Computed values

| crystal | symmetry | case | theory | remark | result |
|---|---|---|---|---|---|
| CaAl2Si2-type BaCd₂As₂ | - | electron carriers | HSE06 with spin–orbit coupling | - | maximum S²σ/τ at 600 K for abs(S) ≥ 100 μV/K 14 ×10¹⁰ W/(m K² s); maximum S²σ/τ at 900 K for abs(S) ≥ 100 μV/K 27 ×10¹⁰ W/(m K² s) |
| Zn5Te4Se | P3m1 | holes | r2SCAN with spin–orbit coupling | The undoped crystal's own electrons and holes change the coefficient by 10 μV/K or more up to 10¹⁸ per cm³ at 900 K, and the second set's often at heavier doping and lower temperature too. Those values hang on the gap, and on giving electrons and holes the same relaxation time. r2SCAN usually makes a gap too narrow. HSE06 gives these bands a gap of 1.22 eV | maximum S²σ/τ at 300 K for abs(S) ≥ 100 μV/K 1.4 ×10¹⁰ W/(m K² s); maximum S²σ/τ at 600 K for abs(S) ≥ 100 μV/K 7.2 ×10¹⁰ W/(m K² s); maximum S²σ/τ at 900 K for abs(S) ≥ 100 μV/K 17 ×10¹⁰ W/(m K² s) |
| K3HSe2O8 | C2/c | holes | HSE06 with spin–orbit coupling | - | (S²σ/τ)_max at T = 900 K 9.0 ×10¹⁰ W/(m K² s) |
| Ge₃TeSe₂ | P2₁/m, #11 | electron carriers | HSE06 with spin–orbit coupling | - | maximum S²σ/τ at 600 K for abs(S) ≥ 100 μV/K 34 ×10¹⁰ W/(m K² s) |
| NiGeS₃ | C2/m, #12 | hole-type charge carriers | HSE06 with spin–orbit coupling | - | (S²σ/τ)_max at T = 300 K 7.3 ×10¹⁰ W/(m K² s) |
| Ba3SrGe2 | Ibam | electrons | HSE06 with spin–orbit coupling | - | (S²σ/τ)_max at T = 300 K 7.2 ×10¹⁰ W/(m K² s) |
| BaAuTeF | P4/nmm, #129 | hole-type charge carriers | r2SCAN with spin–orbit coupling | The undoped crystal's own electrons and holes change the coefficient by 10 μV/K or more up to 10¹⁸ per cm³ at 900 K, and the second set's often at heavier doping and lower temperature too. Those values hang on the gap, and on giving electrons and holes the same relaxation time. r2SCAN usually makes a gap too narrow. HSE06 gives these bands a gap of 1.33 eV | maximum S²σ/τ at 300 K for abs(S) ≥ 100 μV/K 6.0 ×10¹⁰ W/(m K² s) |
| AgSO₃F | P2₁, #4 | hole-type charge carriers | r2SCAN with spin–orbit coupling | The holes are so heavy that they may hop rather than move in bands, which the calculation assumes | (S²σ/τ)_max at T = 900 K 9.9 ×10¹⁰ W/(m K² s) |
| Sr2InNbO6 | P21/c | holes | HSE06 with spin–orbit coupling | - | (S²σ/τ)_max at T = 300 K 26 ×10¹⁰ W/(m K² s); (S²σ/τ)_max at T = 600 K 34 ×10¹⁰ W/(m K² s); (S²σ/τ)_max at T = 900 K 36 ×10¹⁰ W/(m K² s) |
| tetradymite-type Sb₂Te₂Se | R3̄m, #166 | electron carriers | r2SCAN with spin–orbit coupling | The undoped crystal's own electrons and holes change the coefficient by 10 μV/K or more up to 10¹⁸ per cm³ at 300 K, up to 10¹⁹ at 600 K and up to 10¹⁹ at 900 K, and the second set's often at heavier doping and lower temperature too. Those values, of which some even have their sign reversed, hang on the gap, and on giving electrons and holes the same relaxation time. r2SCAN usually makes a gap too narrow. HSE06 gives these bands a gap of 0.03 eV | maximum S²σ/τ at 600 K for abs(S) ≥ 100 μV/K 18 ×10¹⁰ W/(m K² s) |
| InS | P6₃/mmc, #194 | electron carriers | r2SCAN with spin–orbit coupling | - | (S²σ/τ)_max at T = 600 K 13 ×10¹⁰ W/(m K² s); (S²σ/τ)_max at T = 900 K 30 ×10¹⁰ W/(m K² s) |
| Cu₃VSe₄ | P4̄3m, #215 | electron carriers | HSE06 with spin–orbit coupling | - | (S²σ/τ)_max at T = 300 K 17 ×10¹⁰ W/(m K² s); (S²σ/τ)_max at T = 600 K 33 ×10¹⁰ W/(m K² s); (S²σ/τ)_max at T = 900 K 41 ×10¹⁰ W/(m K² s) |
| BaCa₂Te₃ | P3̄m1, #164 | hole-type charge carriers | r2SCAN with spin–orbit coupling | - | (S²σ/τ)_max at T = 900 K 22 ×10¹⁰ W/(m K² s) |
| PbBi₄Te₇ | P3̄m1, #164 | electron carriers | r2SCAN with spin–orbit coupling | The undoped crystal's own electrons and holes change the coefficient by 10 μV/K or more up to 10¹⁹ per cm³ at 300 K, up to 10¹⁹ at 600 K and up to 10²⁰ at 900 K, and the second set's often at heavier doping and lower temperature too. Those values, of which some even have their sign reversed, hang on the gap, and on giving electrons and holes the same relaxation time. r2SCAN usually makes a gap too narrow. HSE06 gives these bands a gap of 0.07 eV | maximum S²σ/τ at 900 K for abs(S) ≥ 100 μV/K 15 ×10¹⁰ W/(m K² s) |
| Bi₆GeTe₁₀ | R3̄m, #166 | electron carriers | HSE06 with spin–orbit coupling | - | (S²σ/τ)_max at T = 300 K 2.8 ×10¹⁰ W/(m K² s); (S²σ/τ)_max at T = 600 K 7.7 ×10¹⁰ W/(m K² s) |
| Na7Al3O8 | P-1 | holes | r2SCAN with spin–orbit coupling | The holes are so heavy that they may hop rather than move in bands, which the calculation assumes | (S²σ/τ)_max at T = 300 K 2.7 ×10¹⁰ W/(m K² s); (S²σ/τ)_max at T = 600 K 2.5 ×10¹⁰ W/(m K² s); (S²σ/τ)_max at T = 900 K 3.0 ×10¹⁰ W/(m K² s) |
| TiPtSi | F4̄3m, #216 | electron carriers | HSE06 with spin–orbit coupling | - | (S²σ/τ)_max at T = 300 K 12 ×10¹⁰ W/(m K² s); (S²σ/τ)_max at T = 600 K 45 ×10¹⁰ W/(m K² s); (S²σ/τ)_max at T = 900 K 80 ×10¹⁰ W/(m K² s) |
| K₅AuP₂ | P6₃/mmc, #194 | electron carriers | HSE06 with spin–orbit coupling | - | maximum S²σ/τ at 900 K for abs(S) ≥ 100 μV/K 12 ×10¹⁰ W/(m K² s) |
| BaTeF6 | Fdd2 | holes | HSE06 with spin–orbit coupling | The holes are so heavy that they may hop rather than move in bands, which the calculation assumes | (S²σ/τ)_max at T = 300 K 5.6 ×10¹⁰ W/(m K² s); (S²σ/τ)_max at T = 600 K 5.2 ×10¹⁰ W/(m K² s); (S²σ/τ)_max at T = 900 K 4.8 ×10¹⁰ W/(m K² s) |
| TaO2 | I41/a | electrons | r2SCAN with spin–orbit coupling | The undoped crystal's own electrons and holes change the coefficient by 10 μV/K or more up to 10¹⁹ per cm³ at 600 K and up to 10²⁰ at 900 K, and the second set's often at heavier doping and lower temperature too. Those values hang on the gap, and on giving electrons and holes the same relaxation time. r2SCAN usually makes a gap too narrow. HSE06 gives these bands a gap of 1.32 eV | (S²σ/τ)_max at T = 300 K 21 ×10¹⁰ W/(m K² s); (S²σ/τ)_max at T = 600 K 40 ×10¹⁰ W/(m K² s); (S²σ/τ)_max at T = 900 K 46 ×10¹⁰ W/(m K² s) |
| Sb₂S₃ | P2₁/c, #14 | hole-type charge carriers | r2SCAN with spin–orbit coupling | - | (S²σ/τ)_max at T = 900 K 31 ×10¹⁰ W/(m K² s) |
| MgTiIrGa | F-43m | electrons | HSE06 with spin–orbit coupling | - | (S²σ/τ)_max at T = 300 K 25 ×10¹⁰ W/(m K² s); (S²σ/τ)_max at T = 600 K 54 ×10¹⁰ W/(m K² s); (S²σ/τ)_max at T = 900 K 74 ×10¹⁰ W/(m K² s) |
| Bi₄GeTe₆S | P3̄m1, #164 | hole-type charge carriers | r2SCAN with spin–orbit coupling | The undoped crystal's own electrons and holes change the coefficient by 10 μV/K or more up to 10¹⁹ per cm³ at 300 K, up to 10²⁰ at 600 K and up to 10²⁰ at 900 K, and the second set's often at heavier doping and lower temperature too. Those values, of which some even have their sign reversed, hang on the gap, and on giving electrons and holes the same relaxation time. r2SCAN can close a real gap. HSE06 gives these bands a gap of 0.06 eV | (S²σ/τ)_max at T = 300 K 8.7 ×10¹⁰ W/(m K² s); (S²σ/τ)_max at T = 600 K 12 ×10¹⁰ W/(m K² s); (S²σ/τ)_max at T = 900 K 14 ×10¹⁰ W/(m K² s) |
| hexagonal-diamond Ge | P6₃/mmc, #194 | hole-type charge carriers | HSE06 with spin–orbit coupling | - | maximum S²σ/τ at 300 K for abs(S) ≥ 100 μV/K 2.5 ×10¹⁰ W/(m K² s); maximum S²σ/τ at 600 K for abs(S) ≥ 100 μV/K 10 ×10¹⁰ W/(m K² s); maximum S²σ/τ at 900 K for abs(S) ≥ 100 μV/K 22 ×10¹⁰ W/(m K² s) |
| NaScCl4 | Pbcn | holes | HSE06 with spin–orbit coupling | The holes are so heavy that they may hop rather than move in bands, which the calculation assumes | (S²σ/τ)_max at T = 300 K 5.1 ×10¹⁰ W/(m K² s); (S²σ/τ)_max at T = 600 K 7.4 ×10¹⁰ W/(m K² s) |
| Bi2MoO6 | Pca21 | holes | HSE06 with spin–orbit coupling | - | (S²σ/τ)_max at T = 900 K 16 ×10¹⁰ W/(m K² s) |
| Bi3ScS6 | R-3 | holes | HSE06 with spin–orbit coupling | - | (S²σ/τ)_max at T = 600 K 29 ×10¹⁰ W/(m K² s); (S²σ/τ)_max at T = 900 K 33 ×10¹⁰ W/(m K² s) |
| CdC₂H₃PO₃·H₂O | Pmn2₁, #31 | hole-type charge carriers | HSE06 with spin–orbit coupling | - | (S²σ/τ)_max at T = 300 K 6.1 ×10¹⁰ W/(m K² s); (S²σ/τ)_max at T = 600 K 11 ×10¹⁰ W/(m K² s); (S²σ/τ)_max at T = 900 K 16 ×10¹⁰ W/(m K² s) |
| NH4CsF2 | Pnma | holes | HSE06 with spin–orbit coupling | The holes are so heavy that they may hop rather than move in bands, which the calculation assumes | (S²σ/τ)_max at T = 600 K 9.7 ×10¹⁰ W/(m K² s); (S²σ/τ)_max at T = 900 K 9.9 ×10¹⁰ W/(m K² s) |
| beta-InSe | - | hole-type charge carriers | r2SCAN with spin–orbit coupling | The undoped crystal's own electrons and holes change the coefficient by 10 μV/K or more up to 10¹⁸ per cm³ at 900 K, and the second set's often at heavier doping and lower temperature too. Those values hang on the gap, and on giving electrons and holes the same relaxation time. r2SCAN usually makes a gap too narrow. HSE06 gives these bands a gap of 1.18 eV | (S²σ/τ)_max at T = 900 K 23 ×10¹⁰ W/(m K² s) |
| Ca₄V₂O₉ | P3̄c1, #165 | electron carriers | HSE06 with spin–orbit coupling | The electrons are so heavy that they may hop rather than move in bands, which the calculation assumes | (S²σ/τ)_max at T = 300 K 8.7 ×10¹⁰ W/(m K² s); (S²σ/τ)_max at T = 600 K 7.9 ×10¹⁰ W/(m K² s); (S²σ/τ)_max at T = 900 K 7.5 ×10¹⁰ W/(m K² s) |
| hexagonal GeSb₂Te₄ | R3̄m, #166 | hole-type charge carriers | HSE06 with spin–orbit coupling | - | (S²σ/τ)_max at T = 900 K 71 ×10¹⁰ W/(m K² s) |